Computed values

Crystal	System	Functional	Remark	Initial-state Zn 1s binding-energy shift (relative to its element's mean in the defect-free film) [eV]	Initial-state Zn 1s binding-energy shift (relative to the same atom without the defect) [eV]
InGaZnO$_{4}$ in the amorphous phase	Zn atom (bonded to 4 O; 3.55 Å from the defect) at an O vacancy (charge 0; the missing O was bonded to 3 In and 1 Zn; nearest metals Zn at 1.6 Å, In at 2.0 Å, In at 2.3 Å, In at 2.5 Å and Zn at 3.0 Å)	DFT (r2SCAN)	not checked against measurements; a learned potential made the glass; with the core hole its sign may differ	0.47	-0.02